First-principles data

With r²SCAN, we obtain for DyRhCu (Imma, no. 74) a shear modulus of elasticity of 43 GPa and a tensile modulus of 117 GPa.
With r²SCAN, we obtain for Y in dilute solid solution in beta-W an enthalpy of solution of Y substituting for W of 2.75 eV, an enthalpy of solution of Y substituting for W at the solubility limit of 2.75 eV and a relaxation volume of Y on the W site of 7.1 Å³.
Calculations on SmP3O9 (C222_1, no. 20) with r²SCAN (remark: 4f moments left out) yield a magnetic moment per atom of 0.00 Bohr magnetons per atom.
With HSE, we obtain for Mg2ZnS3 (Cmc2_1, no. 36) a computed minimum direct band gap of 4.19 eV.
With r²SCANh, we obtain for Mg8Cd8O15Te (P1) a mean atomic volume of 12.1 Å³/atom.
Calculations on MgZrO3 (R3c) with HSE yield a computed minimum direct band gap of 6.53 eV, a computed fundamental gap including spin–orbit effects of 6.49 eV, a ρ_calc of 4.75 g/cm3 and an energy relative to competing phases of 42 meV atom⁻¹.
Calculations on full-Heusler Ru2VSi with r²SCAN yield a shear modulus of elasticity of 149 GPa and a tensile modulus of 379 GPa.
Calculations on MoB4 (Immm) with r²SCAN+rVV10 yield a magnetic moment per atom of 0.00 Bohr magnetons per atom.